First-principles data

At the DFT-r2SCAN level, a neutral mercury-on-cadmium antisite defect in rhombohedral CdHg₃S₂Te₂ [R3m] (supercell of 32 atoms) shows an average displacement of first-nearest-neighbor atoms away from the defect site of 0.005 Å and a greatest distance moved by any host atom of 0.025 Å.
At the SOGGA11 level, orthorhombic InGaAsSb [P222₁] shows a calculated HOMO-LUMO gap of 0.000 eV.
At the r2SCAN+rVV10 level, AgCuNiSn [Ama2] shows a volume per atom of 14.8 Å³/atom.
According to MACE-MPA-0 (machine-learned potential), monoclinic Cu₂Ge₃O₈ [C2/m] (remark: not the ground state) has a ΔE_f of -1.37 eV/atom.
At the SevenNet-l3i5 (machine-learned potential) level, a neutral missing nickel atom (next to 11 Ni and 1 Sb) in tetragonal Ni₈Sb [I4/mmm] (27-atom supercell, Ni-rich conditions) shows a defect formation enthalpy ΔH_f of 1.29 eV.
At the DFT-PBEsol level, a neutral missing carbon atom in tetragonal RbCuC₂ [P4₂/mmc] (supercell of 32 atoms) shows a total magnetic moment per cell of 2 Bohr magnetons and a max. atomic spin moment m_s of 0.906 Bohr magnetons.
At the HSEsol level, an orthorhombic NaCoF₃(100) slab [Pnma] (t_film = 5.6 Å) (remark: not the ground state) shows an electron affinity χ of 2.23 eV.
At the HSE03 level, a 2D sheet of monoclinic ZnMoF₆ [C2/m] (2 ML) shows a max. atomic spin moment m_s of 1.747 Bohr magnetons.
At the DFT (LDA) level, monoclinic CaMnGe₂O₇ [C2] shows a max. atomic spin moment m_s of 2.601 Bohr magnetons.
According to DFT-HSE06, substitutional sulfur on the nitrogen site in trigonal CrWCN [P3m1] (on 1 of 9 sublattice sites) has a substitution energy E_sub of 1.86 eV.
At the DFT-HSE06 level, a monoclinic TlFeS₂(100) slab [C2/m] (t_film = 5.0 Å) (remark: doubtful: it includes the strain energy of another functional's geometry) shows a specific surface energy of -0.54 J m⁻².
At the DFT (LDA) level, a tetragonal Sc₂Ge(001) slab [P4/nmm] (t_film = 14.8 Å) shows a DOS near E_F (about ±0.2 eV) of 0.770 states/eV per atom.